Calculated properties

Formula & Symmetry & System & Functional & Remark & ¹⁷⁷Hf isotropic hyperfine parameter a$_{iso}$ [MHz] & ¹⁷⁷Hf anisotropic hyperfine parameter b (A∥ = a + 2b) [MHz] \\
\hline
monoclinic hafnium dioxide & - & La$_{\mathrm{Hf}}$–F$_{\mathrm{O}}$ center, charge -1, spin 1/2, on the O site with 3 Hf at a mean 2.08 Å, about C1 symmetry, nucleus: Hf with 7 O at 2.05 to 2.23 Å, 3.54 Å from the atom with the most spin & HSE06 & hardly checked against measurements for such a metal; this charge is never the stable one; the orbital term is left out, and may be large; the isotropic part lacks core polarization & 13.1 & -0.37 \\
HfZrO4 & Pc & Al on Zr's site next to F on O's site, polar orthorhombic phase, Hf and Zr in alternate (001) planes, charge -1, spin 1/2, on the O site with 1 Hf and 2 Zr at a mean 2.11 Å, about C1 symmetry, nucleus: Hf with 7 O at 2.06 to 2.28 Å, 3.57 Å from the atom with the most spin & HSE06 & hardly checked against measurements for such a metal; the isotropic part lacks core polarization & 9.30 & 0.38 \\
hafnon (hafnium(IV) silicate) & - & Si$_{\mathrm{Hf}}$–Si$_{\mathrm{Hf}}$ center, charge +1, spin 1/2, about C1 symmetry, nucleus: Hf with 8 O at 1.98 to 2.35 Å, 2.35 Å from the atom with the most spin & PBEsol on HSE06 geometries & the isotropic part lacks core polarization & -9.94 & -0.41 \\